Calculated properties

compound & space group & system & functional & remark & result \\
\hline
IrNi$_4$Zn$_5$ & No. 123 & (110) slab, 4.1-Å-thick slab & BEEF-vdW & doubtful & electronic density of states near the Fermi level (within about 0.2 eV) 0.590 states/eV per atom \\
Nb$_3$B$_2$ & No. 127 & Sn$_\text{Nb}$ defect (6-fold site), 1 in every 18 substituted & hybrid DFT (HSE06) & - & electronic density of states near the Fermi level (within about 0.4 eV) 0.257 states/eV per atom \\
AgCu$_5$ & No. 123 & - & EAM (force field) & - & V/N 13.0 Å3/atom \\
Sr$_2$NbN$_3$ & No. 15 & Si$_\text{N}$ defect (site 3 of 4), 1 in every 12 substituted & DSH & - & theoretical widest DOS gap near the Fermi level E$_F$ 1.389 eV; theoretical HOMO-LUMO energy gap ΔE$_{HL}$ 1.389 eV; total magnetization of the cell 1 Bohr magnetons; maximum local spin moment 0.310 Bohr magnetons \\
ordered GeSe$_{0.5}$Te$_{0.5}$ & - & Br$_\text{Se}$ defect in a sheet, in-plane strain ε$_{xx}$ = ε$_{yy}$ = +0.75%, 25% Br & DFT (r2SCAN) & - & theoretical widest DOS gap near the Fermi level E$_F$ 0.489 eV; theoretical HOMO-LUMO energy gap ΔE$_{HL}$ 0.000 eV \\
WRhNi$_2$ & No. 123 & - & DFT (PBEsol) & - & electronic density of states near the Fermi level (within about 0.4 eV) 1.062 states/eV per atom \\
Zr3Ta3Al2C4 & P3m1 & Sn substituting for Al (next to 6 Al, 3 Ta and 3 Zr), 1 in 6 & DFT (r2SCAN) & - & electronic density of states near the Fermi level (within about 0.4 eV) 0.298 states/eV per atom \\
Nb$_8$Au & No. 139 & (101) slab, 9.5-Å-thick slab & MS1 & - & electronic density of states near the Fermi level (within about 0.2 eV) 1.098 states/eV per atom \\
V$_2$WSi$_2$ & No. 127 & (100) slab, 12.9-Å-thick slab & r²SCAN+SOC & - & electronic density of states near the Fermi level (within about 0.2 eV) 0.646 states/eV per atom \\
CoPt$_2$Ni$_9$ & No. 164 & - & DFT (r2SCAN) & - & total magnetic moment per atom 0.81 μB per atom \\
SrCa2Ga & P4/mmm & - & DFT (r2SCAN) & - & theoretical band gap 0.00 eV \\
Sr5Ca2 & C2/c & (100) surface, 9.1 Å film & DFT (r2SCAN) & - & surface formation energy 0.47 J/m2 \\
MnFe2Co2Ni7 & P4/mmm & Al substituting for Co, 1 in 8 & PET-OMat-S (machine-learned potential) & - & substitution energy -1.04 eV \\
TeAsCl & P63mc & sheet, 1 layer & r²SCAN+D3(BJ) & - & heat of formation -0.29 eV/atom \\
Cs$_2$Cd$_2$OSe$_2$ & No. 2 & - & mBEEF & - & theoretical band gap 2.17 eV \\
ordered Sn$_2$SbTe$_{2.5}$Se$_{1.5}$ & No. 1 & - & SevenNet-0 (machine-learned potential) & doubtful: it relaxed to a cell whose proportions differ from the given one's by over 8% & bulk modulus B$_0$ 17 GPa \\
MgPtNiAl & No. 216 & (110) slab, 4.3-Å-thick slab & DFT (PBEsol) & - & work function 4.09 eV \\
Mg$_2$ZnNiO$_4$ & No. 65 & - & r²SCANh & not the ground state & theoretical band gap 3.29 eV \\
ordered Hf$_{0.75}$Ti$_{0.25}$SeTe & No. 156 & Bi$_\text{Se}$ defect (site 3 of 4), 1 in every 12 substituted & r²SCAN+D3(BJ) & - & electronic density of states near the Fermi level (within about 0.4 eV) 0.337 states/eV per atom \\
AgSe3I & Pmna & S substituting for Se (3-fold site), 1 in 24 & DFT (PBEsol) & - & substitution energy 0.04 eV \\
Sr$_8$Sb$_5$S & No. 82 & neutral v$_\text{Sb}$ defect (site 1 of 2), 28-atom simulation cell, with respect to the elemental phases & BLYP & doubtful: it includes the strain energy of another functional's geometry & defect formation energy 1.84 eV \\
ordered MgPbSe$_{1.5}$Te$_{0.5}$ & No. 1 & (010) slab, 8.3-Å-thick slab & DFT (r2SCAN) & - & surface formation energy 0.32 J/m2 \\
La3InO & R-3m & - & DFT (r2SCAN) & - & electronic density of states near the Fermi level (within about 0.4 eV) 0.678 states/eV per atom \\
Y$_5$Ir$_4$Ni & No. 123 & (110) slab, 7.1-Å-thick slab & r²SCAN+rVV10 & - & surface formation energy 1.67 J/m2 \\